| crystal | symmetry | system | theory | result | experiment |
|---|---|---|---|---|---|
| orthorhombic Sr2SiO4(010) | - | - | DFT-r2SCAN | surface energy per unit area 0.93 J m-2 | - |
| Hf3TaFe8 | P3m1 | - | DFT-r2SCAN | magnetization M 1.27 μ_B/atom | - |
| ScTiRu4Al4 | Cmmm | - | DFT-r2SCAN | incompressibility 184 GPa | - |
| Cs2O | P-3m1 | (01-13) surface | r2SCAN+rVV10 | surface energy per unit area 0.19 J m-2 | - |
| MgHf2N3 | Immm | - | DFT-r2SCAN | incompressibility 237 GPa | - |
| Nb2B(101) | I4/mcm | - | DFT-r2SCAN | E_vac − EF 3.38 eV | - |
| SnO2 | Pbcn | - | DFT-HSE06 | computed minimum direct energy gap 3.20 eV | SnO2 (P42/mnm): band gap = 3.5 eV (approximate) |
| Cs3BS3 | R-3c | - | DFT-HSE06 | computed band gap 3.15 eV | - |